Calculated properties

- CoPtNi3Al5 (space group I4/mmm): OFR2 (remark: doubtful: it includes the strain energy of another functional's geometry) energy difference ΔE with respect to the P4mm arrangement having 18% dissimilar-atom pairs 5.258 meV atom⁻¹